Computed values

W adatom on the Si-terminated (001) surface of C11b WSi2, lowest-energy termination, no surface reconstruction / RPBE (remark: the same calculation in r2SCAN missed its lab check on pure metals' adatoms; its lowest form is W on Si's site plus Si adatom; a lower path may exist; this ideal face wouldn't be stable in equilibrium; may not be converged with the cell's size) / activation energy for diffusion (formation + migration), stoichiometric crystal at 300 °C 2.67 eV